First-principles data

## La₅BiS₄ (C2/m, No. 12)
r²SCAN+rVV10 results
Bader volume averaged over La sites: 23.3 Å³
Bader volume averaged over Bi sites: 41.2 Å³
Bader volume averaged over S sites: 28.9 Å³